DFT results

[LDA on r2SCAN geometries] cubic Cu3Au (Pm-3m), 1/6[11-2](111) slip, interlayer gap 2.09 Å at the cut, pre-compressed by 3% along the slip-plane normal, stress held constant and its work counted (remark: not checked against measurements): unstable stacking fault energy (relaxed only along the normal) = 274 mJ/m², fault energy after the whole slip (relaxed only along the normal) = 226 mJ/m²
[HSE06 hybrid DFT] V_O with added N near the a-Al2O3/a-InGaZnO4 interface, z = 2.5 Å into amorphous InGaZnO4, with z = 0 at interface 2 (remark: one site in one model; a nearby site is lower; a lower state of another sort isn't counted; a lower structure may be missing; includes a wider rearrangement of the stack; an unsure charge correction; not checked against measurements): passivation reaction energy (negative if exothermic) exchanging atoms with N2 molecules (Fermi level at mid-gap of amorphous InGaZnO4) = 0.64 eV, passivation reaction energy (negative if exothermic) from NH3, releasing 3/2 H2 (Fermi level at mid-gap of amorphous InGaZnO4) = 1.75 eV
[r2SCAN ΔSCF on r2SCAN+rVV10 geometries] amorphous HfO2 with a surface OH density of 6.7 nm⁻², C atom (bonded to 3 H and Si; one of 3 alike) of intact adsorbed trimethyl(pyrrolidino)silane, at a coverage of 0.84/nm² (remark: not checked against measurements; one small patch, and a learned potential made the glass): core-level C 1s binding-energy shift (relative to C bonded to 3 H and Si in gaseous SiMe3(NC4H8)) = -0.55 eV, initial-state part of the C 1s shift (relative to C bonded to 3 H and Si in gaseous SiMe3(NC4H8)) = 0.37 eV, final-state (screening) part of the C 1s shift (relative to C bonded to 3 H and Si in gaseous SiMe3(NC4H8)) = -0.92 eV
[ωB97M-V//ωB97X-D3(BJ)] gaseous MoCl4I, name: tetrachloroiodomolybdenum (remark: a ground state's spin is unsure): change in the cation's energy on relaxing from the neutral's geometry = -0.11 eV
[PBEsol + Landauer transport] C interstitial at the asymmetric Σ33 (-2 -13 5)/(-3 -3 2) grain boundary in bcc Mo (misorientation angle 33.6°), site 48 of 76, sorted from most to least stable with an ML potential, 0.72 solute atoms nm⁻² (remark: the same calculation in r2SCAN missed its lab check on pure metals' clean boundaries): specific resistance added to the clean boundary's = 0.071 fΩ m², specific resistance = 0.884 fΩ m², mean electron reflection probability (incident from the (-2 -13 5) grain) = 53.0 %, mean electron reflection probability (incident from the (-3 -3 2) grain) = 52.2 %, Landauer conductance per area = 0.5950 ×10¹⁵ S/m²
[HSE06 on r2SCAN geometries] amorphous multicomponent oxide with In, Ga and Zn cations in a mole ratio of 1:3:2, O atom (bonded to 1 In and 2 Ga at 1.84 to 2.12 Å), quenched sample no. 5, free of defects (remark: such values missed their lab check; a learned potential made the glass): quadrupole coupling C_Q of ¹⁷O = 6.20 MHz
[r2SCAN+rVV10] otherwise hydrogen-terminated Si(110) surface, reaction Si4H10(g) → Si2H5* + Si2H5* (dissociative adsorption) at two bonded surface atoms (bare Si and bare Si), lateral cell area of 1.25 nm²: length of the new Si-Si bond in the product (shorter of two) = 2.36 Å, length of the new Si-Si bond in the product (longer of two) = 2.36 Å
[LAK on r2SCAN geometries] amorphous In-Ga-Zn oxide (In:Ga:Zn = 2:2:1), O atom (bonded to 3 Ga at 1.84 to 1.99 Å), defect-free, quenched sample 5 (remark: such values missed their lab check; a learned potential made the glass): quadrupole coupling C_Q of ¹⁷O = 4.99 MHz
[ωB97M-V//ωB97X-D3(BJ)] gas-phase ligand exchange Co(acac)2 + BH3 → CoH(acac) + BH2OC(CH3)(CHC(CH3)(O)), acac: acetylacetonate (remark: not checked against measurements): reaction enthalpy at 298 K = 12.5 kJ/mol, Gibbs energy of reaction at 100 °C and 1 bar = -1.5 kJ/mol, Gibbs energy of reaction at 200 °C and 1 bar = -6.1 kJ/mol, Gibbs energy of reaction at 300 °C and 1 bar = -10.8 kJ/mol, Gibbs energy of reaction at 400 °C and 1 bar = -15.5 kJ/mol
[rev-vdW-DF2] SiH3F on the Si/Ti-terminated C54 TiSi2(131) surface (a < b < c setting): shortest bond from adsorbate Si to surface Ti = 2.62 Å, shortest bond from adsorbate Si to surface Si = 2.84 Å, shortest bond from adsorbate H to surface Ti = 1.83 Å, F-Si bond length within the adsorbate = 1.64 Å, longest Si-H bond length within the adsorbate = 1.66 Å
[r2SCAN with spin–orbit coupling] PbNbS2 (P63/mmc), r2SCAN structure: mean Fermi velocity = 7.91 ×10⁵ m/s
[HSE06 on r2SCAN+rVV10 geometries] a free-standing (100) film of 6 cation layers cut from antipolar orthorhombic (Pbca) Hf0.5Zr0.5O2, indexed on a 10.0 × 5.2 × 5.1 Å cell, Hf and Zr in alternate planes, 2×1 cell, bare (remark: not checked against measurements; the k-mesh can miss a band edge): ionisation energy (mean of both faces) = 8.83 eV, electron affinity (mean of both faces) = 3.57 eV, calculated band gap (counting any surface states) = 5.26 eV